DFT results

SnPbS2 [Fd-3m, no. 227]
functional: MACE-MPA-0 (machine-learned potential)
mean atomic volume: 26 A^3/atom